Computed values

| Compound | Symmetry | Case | Functional | Remark | Result |
|---|---|---|---|---|---|
| LaTi2CoIr | Cmcm | - | HSE06 | - | transverse speed of sound in a polycrystal 1.724 km/s; elastic Debye temperature 219.4 K |
| Zr4SeS3 | I4mm | - | RPA@r2SCAN | - | energy of mixing from ZrS and ZrSe in the P4/nmm structure 25.27 meV/atom |
| Al5P4Sb | I-4m2 | - | PBEsol+D3(BJ) | - | energy of formation -0.4 eV/atom |
| Mg3SSe2 | Immm | +2% biaxial strain in the (001) plane, other dimensions held | r2SCAN+rVV10 | - | energy relative to the unstrained cell 8.113 meV/atom; mean in-plane stress, positive in tension 3.292 GPa |
| CoAl4 | R-3m | - | LAK | - | net moment 0.2 μB/atom |
| Cu2CdSiSSe3 | Cm | - | PET-MAD-S 1.6+D3(BJ) (machine-learned potential) | - | volume 21 Å³/atom |
| VNb4 | R-3m | - | PBEsol | - | density of states within about 0.2 eV of the Fermi level 1.597 states/eV per atom; shear modulus (Hill average) 28.63 GPa; Young's modulus (Hill average) 81.62 GPa; elastic constant C11 219.8 GPa; elastic constant C12 156.6 GPa; elastic constant C13 171.7 GPa |
| HfSnSe2Te2 | C2/m | - | r2SCAN+D3(BJ) | doubtful: it relaxed to a cell whose proportions differ from the given one's by over 8% | bulk modulus 25 GPa |